At the DFT (PBEsol) level, Rb2Al2PbSn intermetallic (space group P4mm, no. 99) (fixed Rb2In2PbSn cell) (remark: doubtful) shows a density of electronic states g(E) within roughly 0.2 eV on either side of the Fermi level of 0.339 states/eV per atom.